Simulation summary

R-3m KPrO2(0001) on F-43m InSb(110) | r²SCAN+rVV10 with HSE06 band edges (remark: 4f levels left out) | ΔE_v (KPrO2 relative to InSb): -1.36 eV | ΔE_c (KPrO2 relative to InSb): 3.57 eV
film of cubic Lu2Ti2O7(110) on cubic InP(110) | r²SCAN+rVV10 with HSE06 band edges | ΔE_v (Lu2Ti2O7 relative to InP): -2.33 eV | ΔE_c (Lu2Ti2O7 relative to InP): 0.564 eV